First-principles data

orthorhombic K2Al2O7H6 (Aea2, no. 41) | DFT (r2SCAN) | density-of-states mass of conduction electrons: 0.48 m0 | effective DOS N_c (T = 300 K): 8.4e+18 per cm³ | energy difference between the first and second conduction bands: 1.48 eV | valence-band hole effective mass: 6.7 m0 | hole DOS effective mass: 5.7 m0 | hole effective density of states (Nv) at 300 K: 3.4e+20 per cm³
orthorhombic TiMnFr2S4 (Fddd, no. 70) | r2SCAN+rVV10 | density-of-states mass of conduction electrons: 3.2 m0 | effective DOS N_c (T = 300 K): 1.4e+20 per cm³ | energy difference from the first conduction band to the next with the same spin: 0.25 eV | valence-band hole effective mass: 2.9 m0 | hole DOS effective mass: 5.0 m0 | hole effective density of states (Nv) at 300 K: 2.8e+20 per cm³
tetragonal Rb2SbBr5 (I4mm, no. 107) | r2SCAN+rVV10 | density-of-states mass of conduction electrons: 1.2 m0 | effective DOS N_c (T = 300 K): 3.3e+19 per cm³ | energy difference between the first and second conduction bands: 0.71 eV | valence-band hole effective mass: 1.8 m0 | hole DOS effective mass: 4.7 m0 | hole effective density of states (Nv) at 300 K: 2.6e+20 per cm³
monoclinic PaBr5 (protactinium pentabromide) (P2_1/c, no. 14) | r2SCAN+rVV10 | density-of-states mass of conduction electrons: 28 m0 | effective DOS N_c (T = 300 K): 3.7e+21 per cm³ | energy difference between the first and second conduction bands: 0.00 eV | valence-band hole effective mass: 3.8 m0 | hole DOS effective mass: 7.7 m0 | hole effective density of states (Nv) at 300 K: 5.4e+20 per cm³
rhombohedral LaSrAsS (R3m, no. 160) | r2SCAN+rVV10 | density-of-states mass of conduction electrons: 0.96 m0 | effective DOS N_c (T = 300 K): 2.4e+19 per cm³ | energy difference between the first and second conduction bands: 1.89 eV | valence-band hole effective mass: 0.89 m0 | hole DOS effective mass: 1.4 m0 | hole effective density of states (Nv) at 300 K: 4.3e+19 per cm³
orthorhombic CuY2FrS4 (Cmcm, no. 63) | DFT (r2SCAN) | density-of-states mass of conduction electrons: 0.82 m0 | effective DOS N_c (T = 300 K): 1.9e+19 per cm³ | energy difference between the first and second conduction bands: 0.03 eV | valence-band hole effective mass: 2.0 m0 | hole DOS effective mass: 3.2 m0 | hole effective density of states (Nv) at 300 K: 1.4e+20 per cm³
CsInAl2Br8 (R-3) | r2SCAN+rVV10 | density-of-states mass of conduction electrons: 0.51 m0 | effective DOS N_c (T = 300 K): 9.2e+18 per cm³ | energy difference between the first and second conduction bands: 0.58 eV | valence-band hole effective mass: 4.4 m0 | hole DOS effective mass: 11 m0 | hole effective density of states (Nv) at 300 K: 9.3e+20 per cm³
cubic MoInRb2F6 (Fm-3m, no. 225) | r2SCAN+U | density-of-states mass of conduction electrons: 3.2 m0 | effective DOS N_c (T = 300 K): 1.4e+20 per cm³ | energy difference from the first conduction band to the next with the same spin: 0.02 eV | valence-band hole effective mass: 1.1 m0 | hole DOS effective mass: 2.6 m0 | hole effective density of states (Nv) at 300 K: 1.1e+20 per cm³
monoclinic CrAl2Li3O6 (C2/m, no. 12) | r2SCAN+U | density-of-states mass of conduction electrons: 15 m0 | effective DOS N_c (T = 300 K): 1.5e+21 per cm³ | energy difference from the first conduction band to the next with the same spin: 0.00 eV | valence-band hole effective mass: 5.2 m0 | hole DOS effective mass: 5.6 m0 | hole effective density of states (Nv) at 300 K: 3.3e+20 per cm³
cubic InLaF6 (Fm-3m, no. 225) | DFT (r2SCAN) | density-of-states mass of conduction electrons: 0.80 m0 | effective DOS N_c (T = 300 K): 1.8e+19 per cm³ | energy difference between the first and second conduction bands: 0.53 eV | valence-band hole effective mass: 2.0 m0 | hole DOS effective mass: 13 m0 | hole effective density of states (Nv) at 300 K: 1.2e+21 per cm³
monoclinic Bi2PmTl3S6 (C2/m, no. 12) | r2SCAN+rVV10 | density-of-states mass of conduction electrons: 0.28 m0 | effective DOS N_c (T = 300 K): 3.7e+18 per cm³ | energy difference between the first and second conduction bands: 0.93 eV | valence-band hole effective mass: 0.95 m0 | hole DOS effective mass: 0.98 m0 | hole effective density of states (Nv) at 300 K: 2.4e+19 per cm³
monoclinic Ba2CdH6P4O16 (P2_1/c, no. 14) | DFT (r2SCAN) | density-of-states mass of conduction electrons: 0.58 m0 | effective DOS N_c (T = 300 K): 1.1e+19 per cm³ | energy difference between the first and second conduction bands: 0.53 eV | valence-band hole effective mass: 7.3 m0 | hole DOS effective mass: 7.8 m0 | hole effective density of states (Nv) at 300 K: 5.5e+20 per cm³
NaGd(NH2)4 (C2/c) | DFT (r2SCAN) | density-of-states mass of conduction electrons: 0.47 m0 | effective DOS N_c (T = 300 K): 8.1e+18 per cm³ | energy difference from the first conduction band to the next with the same spin: 0.80 eV | valence-band hole effective mass: 6.9 m0 | hole DOS effective mass: 8.1 m0 | hole effective density of states (Nv) at 300 K: 5.8e+20 per cm³
orthorhombic Fe2O4B (Pmc2_1, no. 26) | r2SCAN+U | density-of-states mass of conduction electrons: 9.8 m0 | effective DOS N_c (T = 300 K): 7.7e+20 per cm³ | energy difference from the first conduction band to the next with the same spin: 0.43 eV | valence-band hole effective mass: 19 m0 | hole DOS effective mass: 21 m0 | hole effective density of states (Nv) at 300 K: 2.4e+21 per cm³
orthorhombic NpO5I (Pna2_1, no. 33) | DFT (r2SCAN) | density-of-states mass of conduction electrons: 13 m0 | effective DOS N_c (T = 300 K): 1.1e+21 per cm³ | energy difference from the first conduction band to the next with the same spin: 0.00 eV | ΔE from CBM to opposite-spin CBM: 0.26 eV | hole DOS effective mass: 31 m0 | hole effective density of states (Nv) at 300 K: 4.3e+21 per cm³
monoclinic Sc2TmTl3Te6 (C2/m, no. 12) | r2SCAN+rVV10 | density-of-states mass of conduction electrons: 4.0 m0 | effective DOS N_c (T = 300 K): 2e+20 per cm³ | energy difference between the first and second conduction bands: 0.06 eV | valence-band hole effective mass: 0.20 m0 | hole DOS effective mass: 0.21 m0 | hole effective density of states (Nv) at 300 K: 2.4e+18 per cm³
Ca7Ge2NbN9 (P21/m) | DFT (r2SCAN) | density-of-states mass of conduction electrons: 1.1 m0 | effective DOS N_c (T = 300 K): 2.8e+19 per cm³ | energy difference between the first and second conduction bands: 0.18 eV | valence-band hole effective mass: 1.7 m0 | hole DOS effective mass: 3.6 m0 | hole effective density of states (Nv) at 300 K: 1.7e+20 per cm³
trigonal CoHoTlCl6 (P312, no. 149) | r2SCAN+U+rVV10 | density-of-states mass of conduction electrons: 19 m0 | effective DOS N_c (T = 300 K): 2.1e+21 per cm³ | energy difference from the first conduction band to the next with the same spin: 0.61 eV | valence-band hole effective mass: 1.3 m0 | hole DOS effective mass: 2.0 m0 | hole effective density of states (Nv) at 300 K: 7.2e+19 per cm³
triclinic C11H8Cl2N2OS (P-1, no. 2) | r2SCAN+rVV10 | density-of-states mass of conduction electrons: 9.2 m0 | effective DOS N_c (T = 300 K): 7e+20 per cm³ | energy difference between the first and second conduction bands: 0.04 eV | valence-band hole effective mass: 16 m0 | hole DOS effective mass: 9.1 m0 | hole effective density of states (Nv) at 300 K: 6.9e+20 per cm³
Na6Mg2(CO3)4(SO4) (Fd-3) | DFT (r2SCAN) | density-of-states mass of conduction electrons: 0.66 m0 | effective DOS N_c (T = 300 K): 1.4e+19 per cm³ | energy difference between the first and second conduction bands: 0.66 eV | valence-band hole effective mass: 16 m0 | hole DOS effective mass: 19 m0 | hole effective density of states (Nv) at 300 K: 2e+21 per cm³
monoclinic Mo2Zn3O9 (P2_1/m, no. 11) | DFT (r2SCAN) | density-of-states mass of conduction electrons: 4.8 m0 | effective DOS N_c (T = 300 K): 2.7e+20 per cm³ | energy difference between the first and second conduction bands: 0.11 eV | valence-band hole effective mass: 2.6 m0 | hole DOS effective mass: 3.2 m0 | hole effective density of states (Nv) at 300 K: 1.4e+20 per cm³
6R-PbI2 (R-3m) | r2SCAN+rVV10 | density-of-states mass of conduction electrons: 0.54 m0 | effective DOS N_c (T = 300 K): 9.9e+18 per cm³ | energy difference between the first and second conduction bands: 0.82 eV | valence-band hole effective mass: 1.0 m0 | hole DOS effective mass: 1.1 m0 | hole effective density of states (Nv) at 300 K: 3e+19 per cm³
Hg2SeBrCl (C2/m) | r2SCAN+rVV10 | density-of-states mass of conduction electrons: 0.31 m0 | effective DOS N_c (T = 300 K): 4.3e+18 per cm³ | energy difference between the first and second conduction bands: 0.63 eV | valence-band hole effective mass: 2.1 m0 | hole DOS effective mass: 3.1 m0 | hole effective density of states (Nv) at 300 K: 1.3e+20 per cm³
RbCo2RhCl8 (R-3) | r2SCAN+U+rVV10 | density-of-states mass of conduction electrons: 11 m0 | effective DOS N_c (T = 300 K): 8.6e+20 per cm³ | energy difference from the first conduction band to the next with the same spin: 0.00 eV | ΔE from CBM to opposite-spin CBM: 0.12 eV | valence-band hole effective mass: 5.0 m0 | hole DOS effective mass: 11 m0
Sb2Se3 (Fdd2) | r2SCAN+rVV10 | density-of-states mass of conduction electrons: 0.49 m0 | effective DOS N_c (T = 300 K): 8.5e+18 per cm³ | energy difference between the first and second conduction bands: 0.19 eV | valence-band hole effective mass: 0.15 m0 | hole DOS effective mass: 0.40 m0 | hole effective density of states (Nv) at 300 K: 6.2e+18 per cm³
Pd2OF2 (I41/amd) | DFT (r2SCAN) | density-of-states mass of conduction electrons: 7.6 m0 | effective DOS N_c (T = 300 K): 5.3e+20 per cm³ | energy difference between the first and second conduction bands: 0.81 eV | valence-band hole effective mass: 6.0 m0 | hole DOS effective mass: 13 m0 | hole effective density of states (Nv) at 300 K: 1.1e+21 per cm³
orthorhombic C8H6AgF6N4P (Fdd2, no. 43) | r2SCAN+rVV10 | density-of-states mass of conduction electrons: 6.7 m0 | effective DOS N_c (T = 300 K): 4.3e+20 per cm³ | energy difference between the first and second conduction bands: 0.07 eV | valence-band hole effective mass: 6.6 m0 | hole DOS effective mass: 11 m0 | hole effective density of states (Nv) at 300 K: 9.3e+20 per cm³
orthorhombic RhPSe (Pbca, no. 61) | DFT (r2SCAN) | density-of-states mass of conduction electrons: 0.98 m0 | effective DOS N_c (T = 300 K): 2.4e+19 per cm³ | energy difference between the first and second conduction bands: 0.00 eV | valence-band hole effective mass: 0.52 m0 | hole DOS effective mass: 1.3 m0 | hole effective density of states (Nv) at 300 K: 3.6e+19 per cm³
orthorhombic PdCuO2 (Pmna, no. 53) | DFT (r2SCAN) | density-of-states mass of conduction electrons: 6.2 m0 | effective DOS N_c (T = 300 K): 3.9e+20 per cm³ | energy difference from the first conduction band to the next with the same spin: 0.00 eV | valence-band hole effective mass: 2.1 m0 | hole DOS effective mass: 6.1 m0 | hole effective density of states (Nv) at 300 K: 3.8e+20 per cm³
rhombohedral Mn5MgO7F (R3m, no. 160) | r2SCAN+U | density-of-states mass of conduction electrons: 6.7 m0 | effective DOS N_c (T = 300 K): 4.4e+20 per cm³ | energy difference from the first conduction band to the next with the same spin: 0.23 eV | hole DOS effective mass: 28 m0 | hole effective density of states (Nv) at 300 K: 3.7e+21 per cm³ | VB1–VB2 splitting in the spin channel of the VBM: 0.00 eV
tetragonal Cs2GeBr2Cl4 (I4/mmm, no. 139) | r2SCAN+rVV10 | density-of-states mass of conduction electrons: 0.53 m0 | effective DOS N_c (T = 300 K): 9.6e+18 per cm³ | energy difference between the first and second conduction bands: 4.36 eV | valence-band hole effective mass: 1.9 m0 | hole DOS effective mass: 4.6 m0 | hole effective density of states (Nv) at 300 K: 2.4e+20 per cm³
monoclinic V2FeO4 (C2/c, no. 15) | r2SCAN+U | density-of-states mass of conduction electrons: 8.2 m0 | effective DOS N_c (T = 300 K): 5.9e+20 per cm³ | energy difference from the first conduction band to the next with the same spin: 0.03 eV | ΔE from CBM to opposite-spin CBM: 0.35 eV | valence-band hole effective mass: 4.8 m0 | hole DOS effective mass: 4.5 m0